According to r2SCAN, BaGa2O4 (barium gallate) in P6_3 has an energy spacing of the two uppermost valence bands of 0.00 eV.
According to r2SCAN+rVV10, Pb2Se5 in P1 has an energy spacing of the two uppermost valence bands of 0.82 eV.
At the r2SCAN+rVV10 level, C11H16O2 in P2_1 shows an energy spacing of the two uppermost valence bands of 0.00 eV.
According to r2SCAN+rVV10, KIBr4 in I4/mcm has an energy spacing of the two uppermost valence bands of 0.00 eV.